{"compound": "Al1 Ba1 H1 Sn1", "space_group": "P3m1, no. 156", "system": "(11-20) surface plane, 11.4 Å film", "method": "mTASK", "conduction band minimum below the vacuum level [eV]": 2.30}
{"compound": "Mg1 Sc2 Sn1", "space_group": "P4/mmm, no. 123", "method": "DFT-PBEsol", "DOS within ~0.4 eV of E_F [states/eV per atom]": 0.955}
{"compound": "Bi2 Ni4 Sb2 Zr3", "space_group": "Fmm2, no. 42", "system": "neutral antisite Bi on the Zr sublattice (site 1 of 2), 33-atom cell, from the pure elements", "method": "r²SCAN-L", "remark": "doubtful: it includes the strain energy of another functional's geometry", "defect formation enthalpy ΔH_f [eV]": 3.35}
{"compound": "Bi4 Se5 Te1", "space_group": "Cm, no. 8", "method": "r²SCAN+D3(BJ)", "direction-averaged hole mass m_h (harmonic mean) [m₀]": 0.333, "Hill shear modulus [GPa]": 17.07, "VRH Young's modulus [GPa]": 43.34, "ΔE_mix vs. R3m Bi2Te3 and R3m Bi2Se3 [meV/atom]": 0.012, "Poisson's ratio from the Hill-averaged bulk and shear moduli": 0.270}
{"compound": "K2CuAuCl2Br4", "space_group": "I4/mmm", "method": "DFT-r2SCAN", "remark": "doubtful: two programs disagree under PBEsol", "calculated energy band gap [eV]": 0.36}
{"compound": "stannite Cu2CdGeSe4", "space_group": "I-42m", "method": "DFT-r2SCAN", "optical absorption threshold at 10 per micron [eV]": 1.312, "reflectance at 589 nm [%]": 25.31, "n(589 nm)": 2.689, "absorption index k at 589 nm": 0.890, "n(193 nm)": 2.114, "absorption index k at 193 nm": 1.762}
{"compound": "Ba1 Ir8 P4", "space_group": "I4/m, no. 87", "system": "(110) surface plane, 22.0 Å film", "method": "DFT (LDA)", "remark": "doubtful: it includes the strain energy of another functional's geometry", "surface formation energy [J/m2]": 2.51}
{"compound": "Ag2 Hf1 Zr1", "space_group": "P4mm, no. 99", "system": "substitutional Nb on the Zr site, 10% Nb", "method": "DFT-r2SCAN", "cell parameter a [angstrom]": 3.445, "c [angstrom]": 6.581, "average distance from the dopant site to its 14 nearest neighbors [angstrom]": 3.146, "change in cell volume per atom [%]": -0.648}
{"compound": "C1 N3 Ti6", "space_group": "P21/m, no. 11", "method": "DFT-HSE06", "remark": "doubtful: it includes the strain energy of another functional's geometry", "heat of formation [eV per atom]": -1.36}
{"compound": "WTaAs3", "space_group": "C2/m", "method": "DFT-HSE06", "DOS within ~0.2 eV of E_F [states/eV per atom]": 0.283}
{"compound": "In2 Ir1 La1", "space_group": "Cmcm, no. 63", "system": "(010) surface plane, 5.1 Å film", "method": "DFT-PBEsol", "vacuum work function [eV]": 3.07}
{"compound": "Cd6 Sr1 Zn4", "space_group": "P-6m2, no. 187", "method": "DFT-HSE06", "DOS within ~0.4 eV of E_F [states/eV per atom]": 0.260}
{"compound": "Fe4 Ga1 In1 Y4", "space_group": "C2/m, no. 12", "method": "PET-OMat-S (machine-learned potential)", "volume per atom [Å3/atom]": 20.3}
{"compound": "Al3 Co1 La3 Sn2", "space_group": "P-62m, no. 189", "method": "MACE-MPA-0 (machine-learned potential)", "volume per atom [Å3/atom]": 24.3}
{"compound": "Au4 In2 Sb1 Sn1", "space_group": "I4/mmm, no. 139", "system": "(100) surface plane, 5.6 Å film", "method": "DFT-HSE06", "calculated energy band gap [eV]": 0.00}
{"compound": "ScTi5Co6", "space_group": "Immm", "method": "DFT-PBEsol", "heat of formation [eV per atom]": -0.40}